DFT results

At the r²SCAN+rVV10 with HSE06 band edges level, Al on Ga's site in Ag2GaAlTe4 (I-4) (in the growth that favours it most) shows a formation energy at the VBM for charge state 0 of 0.00 eV.
According to r²SCAN+rVV10, Si2SeS3 (Cm) has a Si–S nearest-neighbor distance of 2.14 Å and a Si–Se nearest-neighbor distance of 2.27 Å.
At the r²SCAN+U level, the (001) facet of Cs2CoO3 (cesium cobalt oxide) (Cmce) (CsO-terminated, with CsO and Co beneath) shows an on-site magnetic moment μ of the outermost O atoms of 0.51 Bohr magnetons and an on-site magnetic moment μ of the outermost Co atoms of 2.83 Bohr magnetons.
According to r²SCAN with HSE06 band edges, a Mg-on-Y substitution in yttrium orthovanadate (Cmcm) (under the most favorable growth conditions for the defect) has a formation energy at the VBM for charge state +1 of 1.30 eV, a formation energy at the VBM for charge state 0 of 2.28 eV and a formation energy at the VBM for charge state -1 of 3.37 eV.
At the HSE06 level, F on Se's site in Zn5TeSe4 (I-4m2) (site 4f at 0 0.5 0.05) shows a (+1/-1) defect level above the top of the valence band of 1.75 eV and a (+1/-1) defect level below the bottom of the conduction band of 0.32 eV.
According to r2SCAN, a (111)-oriented CsCl-type SmCd surface (Pm-3m) (terminated by half a plane of Cd, with Sm beneath) has an out-of-plane displacement of outer cadmium atoms (positive away from the slab centre) of -0.33 Å.
According to r²SCAN with HSE06 band edges, a N-on-Se substitution in lanthanum oxyselenide (P-3m1) (under the most favorable growth conditions for the defect) has a formation energy at the VBM for charge state +1 of 1.40 eV, a formation energy at the VBM for charge state 0 of 2.11 eV and a formation energy at the VBM for charge state -1 of 3.16 eV.
At the r²SCAN with HSE06 band edges level, interstitial O in Ba2HfO4 (barium hafnium oxide) (I4/mmm) shows a (0/-2) defect level above the top of the valence band of 2.47 eV and a (0/-2) defect level below the bottom of the conduction band of 2.38 eV.
At the r2SCAN level, a dilute Mn solute in Ni3In (P63/mmc) (remark: it replaces Ni) shows a solution energy referenced to the solute chemical potential at saturation of 0.48 eV, a volume change of the host lattice of 3.7 Å³ per solute atom and a solute magnetic moment of 3.6 Bohr magnetons.
According to r2SCAN, the (110) facet of Mn23C6 (manganese carbide) (Fm-3m) (Mn9C2-terminated, with 5 Mn and C beneath) has a vacuum work function of 4.0 eV.
According to r2SCAN, Ba3Sc4O9 (barium scandium oxide) (R-3m) has a hull distance of 0.0 meV atom⁻¹, a cohesive energy of 6.51 eV/atom and a mass density of 5.30 g/cc.
At the r²SCAN with HSE06 band edges level, N vacancy in Zn2GeSiN4 (P21) (site 2a at 0.44 0.87 0.39) (remark: further charges may be stable) shows an emission FWHM at 300 K for hole capture in charge state 0 of 0.48 eV.
At the r²SCAN+U level, the (001) facet of Ba2CoF6 (barium cobalt fluoride) (I4/mmm) (F-terminated, with Ba beneath and, on the other side, CoF2-terminated, with F beneath) shows a mean specific surface energy of 0.68 J m-2, an onset of empty surface states below the bulk CB edge of 0.80 eV and a half the trace of the mean surface stress tensor (tensile positive) of 1.7 N/m.
At the HSE06 level, a random alloy of Lu0.625Y0.375VO3 (Pnma) shows a calculated E_gap of 2.5 eV.
According to r²SCAN with HSE06 band edges, the H interstitial in delafossite LaCuO2 (R-3m) (remark: further charges may be stable) has a (+1/0) defect level above the top of the valence band of 1.98 eV, a (+1/0) defect level below the bottom of the conduction band of 1.88 eV, a (0/-1) defect level above the top of the valence band of 2.36 eV and a (0/-1) defect level below the bottom of the conduction band of 1.51 eV.
According to DD-RSH-CAM, a Cl-on-Se substitution in LiGeSe2 (P-1) (lattice site 2i, frac. coords [0.26, 0.66, 0.07]) has a (+1/-1) defect level above the top of the valence band of 1.73 eV and a (+1/-1) defect level below the bottom of the conduction band of 0.87 eV.
According to HSE06, a Mg-on-La substitution in tetragonal lanthanum oxyfluoride (remark: further charges may be stable) has a (0/-1) defect level above the top of the valence band of 0.79 eV and a (0/-1) defect level below the bottom of the conduction band of 5.58 eV.
At the r²SCAN with HSE06 band edges level, N on O's site in RbTmO2 (R-3m) (in the growth that favours it most) shows a defect formation energy at mid-gap of 2.32 eV.
At the r2SCAN level, a neutral Ca vacancy in Ca9In3O2 (calcium indium oxide) (C2/m) (Wyckoff 4i, x = 0.33, y = 0, z = 0.32, calcium-rich growth) shows an energy of formation of 1.1 eV.
At the r²SCAN+rVV10 with HSE06 band edges level, a Cr-on-In substitution in AgInGeTe4 (I-4) shows a (+1/0) defect level above the top of the valence band of 0.18 eV, a (+1/0) defect level below the bottom of the conduction band of 1.17 eV, a (0/-1) defect level above the top of the valence band of 0.70 eV, a (0/-1) defect level below the bottom of the conduction band of 0.65 eV, a (-1/-2) defect level above the top of the valence band of 1.27 eV and a (-1/-2) defect level below the bottom of the conduction band of 0.08 eV.
According to HSE06, a Ge-on-Si antisite defect in Ge2SiS4 (P2_1/c) has a (0/-2) defect level above the top of the valence band of 2.17 eV and a (0/-2) defect level below the bottom of the conduction band of 0.88 eV.
According to r²SCAN with HSE06 band edges, Sn on Ta's site in B-Ta2O5 (C2/c) (remark: further charges may be stable) has a (0/-1) defect level above the top of the valence band of 0.94 eV and a (0/-1) defect level below the bottom of the conduction band of 3.76 eV.
At the r²SCAN with HSE06 band edges level, a Fe-on-Ca substitution in cubic inverse perovskite Ca3GeO (under the most favorable growth conditions for the defect) shows a formation energy at the VBM for charge state 0 of 2.56 eV, a formation energy at the VBM for charge state -1 of 2.67 eV and a formation energy at the VBM for charge state -2 of 3.46 eV.
According to PBE0, In on Hf's site in HfO2 (Pca21) (remark: some electrons of In_Hf(-3) may be the host's own; the host may rearrange around In_Hf(-3)) has a (-1/-3) defect level above the top of the valence band of 6.04 eV.